Calculated properties

Calculations on an ordered monolayer of the amine C10H6F17N (R-NH2 → RNH2*, R = 1H,1H,2H,2H-perfluorodecyl) on unmodified titanium (0001) (areal density 2.25 nm⁻², 1-molecule supercell) with rev-vdW-DF2 (remark: this kind of calculation missed its lab check; r2SCAN+rVV10's magnetism here may be an artefact; without spin, though the layer may be magnetic) yield a SAM thickness (uncoated surface's top atom to molecules' top atom, H atoms excluded) of 11.1 Å.

Calculations on the gas-phase abstraction Pt(CH3)2(cod) + F → Pt(cyclo[CH2CH2CHCHCH2CHCHCH])(CH3)2 + HF (cod: 1,5-cyclooctadiene) with collision theory for hard spheres 5 Å across (remark: not checked against measurements; no saddle was found, and the real rate may be far lower; one step's saddle wasn't found in DFT) yield an upper bound on log10 k_HPL at 100 °C (k in cm³/molecule/s) of -9.3, an upper bound on log10 k_HPL at 200 °C (k in cm³/molecule/s) of -9.2, an upper bound on log10 k_HPL at 300 °C (k in cm³/molecule/s) of -9.2 and an upper bound on log10 k_HPL at 400 °C (k in cm³/molecule/s) of -9.2.

Calculations on Mo occupying a Ni site at the coincidence-site-lattice Σ5 (310)[001] symmetric tilt boundary in fluorite NiSi2 (1 solute atom per 0.92 nm²) with DFT-r2SCAN (remark: not checked against measurements; may depend strongly on the coverage; the fracture surfaces are metastable; the cut leaves faces that lie above the crystal's plain ones) yield a free-surface minus interface segregation energy per solute atom (Rice-Wang, negative = embrittling), with the solute at its as-cleaved surface site of 0.63 eV, a ΔW_sep (solute at its as-cleaved surface site) of 0.11 J m-2 and an energy to transfer the solute from a substitutional site in bulk NiSi2 to the free-surface site where cleavage leaves it of -0.33 eV.

Calculations on adsorbed H2 on Ru(0001) with preadsorbed NH at 9.8 per nm² (supercell area of 1.02 nm²) with r²SCAN+rVV10//rev-vdW-DF2 (remark: the same calculation in rev-vdW-DF2 missed its lab check on clean surfaces) yield an E_ads (negative if bound) of -0.12 eV.

With rev-vdW-DF2, we obtain for an ordered monolayer of the phosphonic acid C12H24F3O3P (R-PO(OH)2 → RPO3H* + ½ H2, R = 12,12,12-trifluorododecyl) on pristine RuAl(110) (areal density 3.99 nm⁻², 1-molecule supercell) (remark: this kind of calculation missed its lab check; r2SCAN+rVV10's magnetism here may be an artefact) a SAM thickness (uncoated surface's top atom to molecules' top atom, H atoms excluded) of 15.1 Å.

With r²SCAN on HSE06 geometries, we obtain for La_Zr-N_O in baddeleyite (zirconium dioxide) (charge +1, spin 1/2, on the O site with 3 Zr at a mean 2.09 Å, about C1 symmetry, nucleus: N with 1 O at 1.38 Å, 2 Zr at 2.18 to 2.31 Å and 1 La at 2.94 Å, part of the defect and with the most spin) a ¹⁴N NQCC of -6.66 MHz and a Voronoi spin population of the atom of 0.757 electrons.

Calculations on a freestanding (001)-oriented monoclinic Hf0.5Zr0.5O2 (P21/c) thin film with a thickness of 6 cation layers (Hf and Zr in alternate planes, 2×1 cell, bare, doped with 1 La for Hf and 1 F for O per 53 Å² cell, dopants in the second cation layer at the face with the lower vacuum level before doping) with r²SCAN on r²SCAN+rVV10 geometries (remark: not checked against measurements) yield a solution energy of La taking up hexagonal La2O3 and HF and giving off monoclinic HfO2 and H2O of -0.814 eV per La and a vacuum-level offset relative to its undoped value (high-E_vac face minus low-E_vac face, labelled prior to doping) of -0.59 eV.

Calculations on an N atom (in C4H13N2Si; bonded to H, C and Si; donating an H bond to N) of the adsorbed product of the step N-SiH2(NHtBu)* + NH2 → N-SiH(NH2)(NHtBu)* + H (earlier: SiH2(NHtBu)2 binds at N-H and loses NHtBu as tBuNH2) on β-Si3N4(0001) (6.0 NH2/nm², 6.0 NH/nm²) (surface concentration Γ = 0.67 nm⁻²) with r²SCAN on r²SCAN+rVV10 geometries (remark: the product may have lower forms) yield a Bader effective charge of nitrogen in the ground state of -1.60 e, a Bader charge of N with the core hole (hole charge included) of -1.38 e and a change in adsorbate Bader electron population from the ground state to the core-hole state (overestimates electron transfer) of 0.14.

Calculations on N_As-O_As in cubic gallium arsenide (charge +1, Cs symmetry, atom: the defect's N, with 4 Ga as neighbours) with DFT-r2SCAN yield a maximum eigenvalue of the atom's 3×3 on-site Hessian block (all other atoms frozen) of 13.2 eV/Å², a second-largest eigenvalue of the single-atom Hessian (all other atoms frozen) of 9.24 eV/Å² and a self-force constant along the softest principal axis with the rest of the lattice frozen of 8.04 eV/Å².

With DFT-r2SCAN, we obtain for P21/c HfO2 with 3.12% of the cations replaced by Sr and 6.25% by Nb (zero pressure, one Hf29Nb2SrO64 SQS) (remark: not checked against measurements) a shortest lattice parameter of the pseudocubic cell of 5.122 Å, an intermediate-length cell edge in the pseudocubic setting of 5.192 Å and a longest pseudocubic lattice constant of 5.299 Å.

Calculations on Na on Mg's site next to interstitial H in MgO in Fm-3m (charge 0, Cs symmetry) with HSE06 at r²SCAN's lattice yield a d(H–O) at the defect of 0.961 Å, a H...O separation between the hydrogen of the defect and the closest acceptor it points towards of 2.273 Å and a d(Na–H) at the defect of 1.799 Å.

With DFT-r2SCAN, we obtain for an In atom (bonded to 6 O; 3.63 Å from the defect) at an O vacancy with one H 2.6 Å away (charge -1; as H on metal; the missing O was bonded to 3 In and 1 Ga; the metals nearest to the vacant site are In at 1.7 Å, Ga at 2.2 Å, In at 2.2 Å, Ga at 2.5 Å and Ga at 3.5 Å) in amorphous indium-gallium oxide (2:1 In:Ga) (remark: such values missed their lab check, which had only other elements; a learned potential made the glass; metals trap two of the electrons, and in HSE06 such forms are almost never as stable as charge +1; the sign means little, as η is near 1) a quadrupole coupling constant C_Q of ¹¹⁵In of -77 MHz and a ηQ of 0.98.

Calculations on AlSb (F-43m) with Cd on 3.12% of the Al sites (5.4×10²⁰ cm⁻³) (periodic array of neutral dopants, at the undoped r2SCAN+rVV10 lattice, site symmetry -43m) with DFT-r2SCAN (remark: not checked against measurements) yield an average bond length around Cd of 2.761 Å, a displacement of the Cd atom from its ideal lattice site of 0.00 Å and an average distance from the original host atom to its nearest neighbors before substitution of 2.667 Å.

Calculations on one impact of a neutral 25 eV Xe atom on Si(100)-(2×1), with one Br on each dimer atom (incident along the normal, aimed at a point 0.1 Å from the highest Si atom, on a line that passes 0.77 Å from Br 2.1 Å above the top and 0.10 Å from Si at the top, slab at 0 K, depths below the host's highest atom, negative above it) with r²SCAN molecular dynamics (remark: one trajectory, not a mean) yield a projectile dNN (t = 66.7 fs) of 2.70 Å, a projectile dNN (t = 94.6 fs) of 2.70 Å, a projectile dNN (t = 219.3 fs) of 2.71 Å, a projectile dNN (t = 345.3 fs) of 3.14 Å, a projectile dNN (t = 513.3 fs) of 3.31 Å and a projectile dNN (t = 633.3 fs) of 4.51 Å.

Calculations on the transition state of the gas-phase oxidative addition RhH(PF3)3 + SiH4 → RhH2(SiH3)(PF3)3 (singlet path, step 2 of 2) with ωB97X-D3(BJ) yield an imaginary frequency magnitude of 69 cm^-1 and a Hirshfeld charge of the first reactant fragment of 0.01 e.

Calculations on a surface O atom (bonded to Hf, and to Ti of the adsorbate; accepting an H bond from O; level with the adsorbate-free surface's top heavy atom) beside the adsorbed product of the step O-Ti(OiPr)3* + H2O → O-Ti(OH)(OiPr)2* + iPrOH (earlier: Ti(OiPr)4 binds at O-H and loses OiPr as iPrOH) on hydroxylated monoclinic HfO2(-111), with 2.3 terminal OH and 2.3 bridging OH per nm² (coverage 0.76 per nm²) with r²SCAN on r²SCAN+rVV10 geometries (remark: the product may have lower forms) yield a Bader effective charge of oxygen in the ground state of -1.15 e and a Bader charge of O with the core hole (hole charge included) of -0.72 e.

With rev-vdW-DF2, we obtain for SiH2Br_ad → SiH2_ad + Br_ad on the (010) facet of ScSi terminated by both Sc and Si (axis lengths c < a < b) (remark: this method missed its lab check; a bond is so stretched that an adsorbate may be little more than its pieces; no saddle was found on the path) an Ea along the proposed path (from the adsorbed reactant) of 0.00 eV.

With DFT-r2SCAN, we obtain for wurtzite GaN with Ca on 8.33% of the cation sites and Hf on 8.33% of the cation sites ((0001) film at -2% biaxial strain, one quasi-random Ga40Ca4Hf4N48 cell, uniform polarization reversal through the layered hexagonal structure) (remark: the same calculation in r2SCAN+rVV10 missed its lab check; real films switch at far lower fields) an intrinsic coercive field for forward switching, from the steepest slope of the energy path of 43.3 MV/cm and an intrinsic coercive field for backward switching, from the steepest slope of the energy path of 41.0 MV/cm.

With DFT-r2SCAN, we obtain for a Ga atom (with a share of the trapped electrons; neighbours O at 1.91, 1.93 and 1.98 Å; nearest metal Zn at 2.42 Å; 1.71 Å from the defect) at an O vacancy with one H 2.0 Å away (charge -1; as H on metal; the missing O was bonded to 1 In, 1 Ga and 1 Zn; the metals nearest to the vacant site are Zn at 1.6 Å, Ga at 1.7 Å, In at 2.3 Å, Zn at 3.4 Å and In at 3.4 Å) in amorphous In-Ga-Zn oxide (In:Ga:Zn = 5:1:6) (remark: such values missed their lab check; a learned potential made the glass; it may ionize in a larger cell; metals trap two of the electrons, and in HSE06 such forms are almost never as stable as charge +1) a ⁷¹Ga QCC (C_Q) of -22.6 MHz and a ηQ of 0.78.

With harmonic transition-state theory on RPBE//rev-vdW-DF2, we obtain for the reaction AlI3* → AlI2* + I* on Al/Cu-terminated θ-CuAl2(101) a log10 k_fwd (s⁻¹) at 200 °C of 11.9, a log10 k_fwd (s⁻¹) at 300 °C of 12.0, a log10 k_fwd (s⁻¹) at 400 °C of 12.0, a 300 °C reverse rate constant per site at unit coverages, log10(k/s⁻¹) of 10.6 and a log10 of the reactive sticking coefficient at 300 °C of 0.0.

Calculations on the band of the S-H stretch of weakly hydrogen-bonded SH bonded to Ge (the higher in wavenumber of 2 such; one mode per cell) at the reacting site after the step S-H* + Hf(NMe2)4 → S-Hf(NMe2)3* + HNMe2 on Ge(100)-2×1 saturated with one SH and one H per dimer (SH groups aligned on one side of the row) (1.3 nm² surface cell) with rev-vdW-DF2 (remark: the product may have lower forms) yield an avg. bond length (stretching bonds) of 1.362 Å.

Calculations on gas-phase Zr(N(CH3)2)4 + OH -> Zr(CH3NCH2)(N(CH3)2)3 + H2O with PBE0-D3(BJ)//ωB97X-D3(BJ) (remark: the same calculation in ωB97M-V missed its lab check on transition metals' reaction enthalpies) yield a ΔrH(298 K) of -123.4 kJ mol⁻¹.

Calculations on HfS2 (P-3m1) with 4.17% of the Hf sites occupied by Ta (6.2×10²⁰ cm⁻³) (bulk layered material, dopants in the neutral charge state, periodically repeated, pristine-host r2SCAN+rVV10 cell, -3m point symmetry at the dopant site, without SOC) with r²SCAN on r²SCAN+rVV10 geometries (remark: not checked against measurements; another form is close in energy, and other methods may prefer it; its carriers are neither clearly free nor bound) yield a supercell magnetic moment per dopant atom of 0.96 μB, a local magnetization on Ta of 0.37 μB and a spin magnetic moment on the atoms coordinating Ta of 0.01 μB.

Calculations on a (001)-cut slab of alpha-PbO2-type SnO2 (Pbcn) with 3 cationic layers and vacuum on both sides (pristine surface, indexed using lattice parameters 4.7, 5.7 and 5.2 Å) with r²SCAN+rVV10 (remark: not checked against measurements) yield an out-of-plane distance between metal-ion layers 1 and 2, numbered from each free surface and averaged over the two of 2.614 Å.

With CCSD(T)//ωB97X-D3(BJ), we obtain for the reaction TiCl3(NSi2H6)(g) + e⁻ → TiCl2(NSi2H6)⁻(g) + Cl(g) (remark: not checked against measurements; some of this molecule's thresholds have a large triples correction) a 0 K thermochemical limit for the reaction of 2.48 eV.

With LAK on r²SCAN geometries, we obtain for an O atom (bonded to 3 Ga and 1 Zn; 3.29 Å from the defect) at an O vacancy (charge +2; the missing O was bonded to 3 Ga; nearest metals Ga at 1.9 Å, Ga at 2.6 Å, Ga at 2.8 Å, Ga at 3.0 Å and Ga at 3.0 Å) in amorphous gallium-zinc oxide (5:1 Ga:Zn) (remark: such values missed their lab check; a learned potential made the glass; includes a lasting rearrangement of the glass) a ¹⁷O quadrupole coupling C_Q (eQV_zz/h) of 4.84 MHz.

With LAK on r²SCAN geometries, we obtain for an In atom (bonded to 6 O; 3.02 Å from the defect) at interstitial H (charge -1; as H on metal; nearest metals Zn at 1.8 Å, Zn at 1.8 Å, Zn at 2.5 Å, Zn at 2.7 Å and In at 3.0 Å) in amorphous In-Ga-Zn oxide (In:Ga:Zn = 1:1:2) (remark: such values missed their lab check, which had only other elements; a learned potential made the glass; usually not the lowest form at this charge; the sign means little, as η is near 1) a quadrupole coupling constant C_Q of ¹¹⁵In of 155 MHz.

With r²SCAN+rVV10, we obtain for AlN:Be,Zr (16.7 and 16.7 cat%, respectively), layered hexagonal structure with the layers fixed flat (zero pressure, one Al32Be8Zr8N48 SQS) a N effective coordination number of 4.0 and an average bond length lav of N of 1.937 Å.

Calculations on O_C-S_C in 4H-silicon carbide (4H polytype, charge +1, spin 1/2, on the hexagonal site of C and the hexagonal site of C, about C1 symmetry, nucleus: S with 4 Si at 2.15 to 2.48 Å, part of the defect, 3.61 Å from the atom with the most spin) with DFT-HSE06 (remark: probably depends on the cell's size; sensitive to the k-mesh) yield a ³³S quadrupolar coupling constant CQ of 8.72 MHz, a quadrupolar asymmetry parameter ηQ of 0.17, a Voronoi spin population of the atom of 0.028 electrons, a local s-channel spin population (PAW-sphere projection) of 0.001 electrons, a p-orbital spin population in the atom's PAW sphere of 0.005 electrons and a d contribution to the site's PAW-sphere spin magnetisation of 0.006 electrons.

With transition-state theory on r²SCAN+rVV10, we obtain for the ligand transfer O* + CH3COCl → O-CO(CH3)* + Cl*, which hands Cl to a top Si atom (originally bonded to 4 O) on amorphous SiO2 with 1.4 free OH per nm² (1.45 nm² supercell) (remark: not checked against measurements; a higher saddle may lie on the way; a lower path may exist; one patch of a glass that a learned potential made; the barrier may be largely the molecule's release from another site; the site is in a strained three-membered ring; the surface is metastable, as it has a lower form) a log10 of the rate in s⁻¹ at which a free site reacts over the barrier with the gas at 1 Torr, 150 °C of -9.5, a log10 of the rate in s⁻¹ at which a free site reacts over the barrier with the gas at 1 Torr, 250 °C of -7.7, a log10 of the rate in s⁻¹ at which a free site reacts over the barrier with the gas at 1 Torr, 350 °C of -6.4, a common logarithm of the elementary-step rate constant in s⁻¹ at 150 °C, referenced to the adsorbed state of -7.1, a common logarithm of the elementary-step rate constant in s⁻¹ at 250 °C, referenced to the adsorbed state of -3.2 and a common logarithm of the elementary-step rate constant in s⁻¹ at 350 °C, referenced to the adsorbed state of -0.6.

With DFT-PBEsol, we obtain for Sb at the coincidence boundary between Mo (001) and TiN (001) (interfacial solute density of one atom per 0.79 nm², 8:9 surface cells in coincidence at 45°, TiN side strained by -0.7% and -0.7%) (remark: the same calculation in r2SCAN missed its lab check; an idealized interface, with no sites tried inside the TiN) an effect of solute on work of separation, per solute atom, Rice-Wang (positive = cohesion-enhancing, negative = embrittling), TiN-side fracture surface carrying the solute of 1.16 eV.

With DFT-HSE06, we obtain for interstitial C near the interfaces of SiO2 on 4H-SiC(0001) and (000-1) (2.1 Å into the amorphous SiO2 from interface 1, the Si face, (0001), of 4H-SiC against SiO2, bonded to 1 O at charge +2, bonded to 1 H + 1 O + 1 Si at charge -1) (remark: one site in one model; the defect moves or rebonds away from this site; this method missed its lab check) a disproportionation energy U_eff for 2 D^q → D^(q+1) + D^(q−1), q = 0 of 3.42 eV.